formula & space group & functional & result \\
\hline
intermetallic Zr2Ni2InBi & I-42d, #122 & r2SCAN shifted to the HSE06 gap & refractive index at 589 nm (across c) 4.55; refractive index at 589 nm (along c) 4.57 \\
MnPd2O6 (manganese palladium oxide) & Pnnm, #58 & r2SCAN & formation energy -0.95 eV per atom \\
intermetallic Mg5Ag2In4 & Pbam, #55 & r2SCAN & volume 21.2 Å³ per atom \\
La2NbN3 & C2/c & r2SCAN & states at the Fermi level 0.19 per eV per atom \\